First-principles data

Calculations on PbNiPuO$_6$ (lead nickel plutonium oxide) (P-31c) with r²SCAN+U yield a shortest Ni–O bond length of 2.05 Å, a shortest Pu–O bond length of 2.06 Å and a shortest Pb–O bond length of 2.20 Å.
With r²SCAN+rVV10 shifted to the HSE06 gap, we obtain for RbGdCdS$_3$ (rubidium gadolinium cadmium sulfide) (Cmcm) a refractive index along the a axis at 589 nm of 2.33, a b-axis refractive index at 589 nm of 2.21 and a RI at 589 nm (along c) of 2.34.